Calculated properties

SnTiNb2S8 (C2), Bi substituting for Sn, 1 in 4 by vdW-DF3-opt2 → electronic density of states near the Fermi level (within about 0.4 eV) 0.440 states/eV per atom
RhCo2Ni3Al6 (Amm2), neutral Rh-on-Co antisite (site 1 of 2), 24-atom cell, from the pure elements by PET-OMat-S (machine-learned potential) → E_f -0.84 eV
Cs2TiF6 (caesium hexafluorotitanate) (Fm-3m), (110) face, 12.7-Å-thick slab by PBEsol → conduction band minimum below the vacuum level 3.33 eV
InAuNiSn (P3m1), In_{i} (q = 0), 36 atoms per supercell by r2SCAN → largest displacement of a host atom 2.561 angstrom
Nb2Mo2CN3 (P2/m), (110) surface, 5.1 Å film by HSEsol → E_vac − E_F 3.73 eV
Zn2GeO4 (I41/amd), Ga substituting for Ge, 1 in 4 by HSE06 (remark: doubtful: it includes the strain energy of another functional's geometry) → energy of substitution 1.98 eV
Mg2ZrAg2Ga2 (C2/m) by PET-MAD-S 1.6 (machine-learned potential) → average volume per atom 18.9 Å3/atom
BaLa2O4 (Cmcm), La_{Ba} (q = 0), 28-atom supercell, elemental reference states by WC (remark: doubtful: it includes the strain energy of another functional's geometry) → E_f 0.06 eV
K2MgH3F (Immm) by r2SCAN → average volume per atom 15.5 Å3/atom
Be2Zn4SeTe5 (Cm), neutral Zn vacancy (site 3 of 4), 36-atom cell by r2SCAN → mean outward relaxation of the nearest neighbours around the defect -0.165 angstrom, largest displacement of a host atom 0.268 angstrom
HfWTi3C5 (R3m), neutral Ti vacancy (site 3 of 3), 40-atom cell by HSE06 → electronic density of states near the Fermi level (within about 0.4 eV) 0.242 states/eV per atom
LiCoC4O4 (P-43m), B_{C}, x_B = 6.25% by r2SCAN → net spin magnetic moment per cell 1.003 μ_B, highest spin moment of any atom 0.505 μ_B
Sn2Sb2STe4 (P-3m1) by HSE06 → calculated max. energy gap near E_F 0.383 eV, calculated E_gap (HOMO-LUMO) 0.383 eV
SrMgPd (Pnma) by r2SCAN+D3(BJ)-ATM → average volume per atom 24.5 Å3/atom
NbMoSi (Pnma), (001) surface, 8.0 Å film by SCAN+rVV10 → E_vac − E_F 4.58 eV
AlPSe3 (R3) by r2SCAN+D3(BJ) → a-axis lattice constant 6.412 angstrom, unit-cell parameter c 19.07 angstrom, mass per unit volume 4.327 g/cc, average nearest-neighbor distance ⟨d_NN⟩ 2.364 angstrom, mean spacing of neighbouring layers 6.356 angstrom
CrCoPt2 (P4/mmm) by r2SCAN → electronic density of states near the Fermi level (within about 0.4 eV) 0.794 states/eV per atom, spin polarization near E_F 21.68 %, highest spin moment of any atom 3.129 μ_B
TaNi2Al5 (I4/mmm), (100) face, 5.9-Å-thick slab by SG4 → E_vac − E_F 4.40 eV
KBiSTe (R3m) by SG4 → calculated E_g 1.37 eV
Ca5NbN4F2 (Amm2), Bi_{Nb}, 1 out of 4 by PET-OMat-S (machine-learned potential) → energy of substitution 3.89 eV
Mo3S3SeTe2 (Cm) by PET-MAD-S 1.6+D3(BJ) (machine-learned potential) (remark: without LO-TO splitting) → ω_max(Γ) 401 cm^-1
Rb4GaI5 (I4), (100) face, 5.6-Å-thick slab by HSE06 → calculated E_g 3.61 eV
WTi2IrO8 (Cmm2), v_{O} (q = 0) (site 3 of 4), 24 atoms per supercell by r2SCAN → mean outward relaxation of the nearest neighbours around the defect -0.028 angstrom, largest displacement of a host atom 0.469 angstrom
MgScPt, (001)-cut slab, thickness t ≈ 8 Å (ordered-cell indices) by r2SCAN → E_vac − E_F 3.40 eV